First-principles data

Q: What does r²SCAN give for Re3Ga in #225?
A: The V/N is 14.5 Å³ per atom.

Task: estimate the GGA-PBEsol result for FePt2In in P4/mmm (remark: not the ground state).
Answer: V/N 15.3 Å³ per atom

Q: What does DFT-LDA give for YNiAl2 in #63?
A: The V/N is 16.9 Å³ per atom.

Task: estimate the HSE06+D3(BJ) result for ZrTiTe4 in P2/m (+2.4% biaxial strain in the (100) plane).
Answer: V/N 27.0 Å³ per atom

Q: What does PET-OMAD-S (machine-learned potential) give for Cs3NaMo2O8 in P-3m1?
A: The V/N is 20.0 Å³ per atom.

Q: What does r²SCAN give for Hf4RhIn in #123?
A: The V/N is 20.4 Å³ per atom.

Task: estimate the HSE result for HIrSSe in #160.
Answer: V/N 18.6 Å³ per atom

Task: estimate the AM05 result for CaPd3B in #99.
Answer: V/N 15.2 Å³ per atom

Task: estimate the GGA-PBEsol result for Mo2WRu3Ni6 in C2/m (-1.2% biaxial strain in the (001) plane).
Answer: V/N 12.1 Å³ per atom

Q: What does DFT-LDA give for Na2YAgI6 in #146?
A: The V/N is 35.3 Å³ per atom.

Task: estimate the DFT-LDA result for HgI3 in #5 (remark: doubtful: it relaxed to a cell whose proportions differ from the given one's by over 8%).
Answer: V/N 37.5 Å³ per atom

Q: What does SCAN give for RbBiS2 in #160?
A: The V/N is 28.8 Å³ per atom.